Calculations on the reaction [C2H2N3]* + HfCl4 → Cl* + [C2H2N3]HfCl3 at a full inhibitor layer of 1,2,4-triazole (bound by triazole + OH* → C2H2N3* + H2O; 3.4 per nm²) on amorphous SiO₂ surface with an OH density of 4.1 nm⁻² (1.45 nm² supercell, gas pressure 10 Pa) with transition-state theory on rev-vdW-DF2//r2SCAN+rVV10 (remark: not checked against measurements; one patch of a glass that a learned potential made; the slab has a lower form; with estimated vibrations) yield an Arrhenius desorption energy E_des of the gaseous product, T = 250 °C of 0.80 eV and a log10 k_des (k_des in s⁻¹) for the gaseous product at 250 °C of 11.5.
Calculations on the reaction N-H* + AlMe3 → N-AlMe2* + CH4 (AlMe3 = trimethylaluminium) on amorphous Si₃N₄ film surface with NH₂ and NH site densities of 4.3 and 4.3 nm⁻², respectively (1.16 nm² supercell, gas pressure 10 Pa) with transition-state theory on optB88-vdW//r2SCAN+rVV10 (remark: not checked against measurements; its edge-sharing tetrahedra may be unusually reactive; one patch of a glass that a learned potential made; the slab has a lower form) yield an Arrhenius desorption energy E_des of the gaseous product, T = 250 °C of 0.10 eV and a log10 k_des (k_des in s⁻¹) for the gaseous product at 250 °C of 12.5.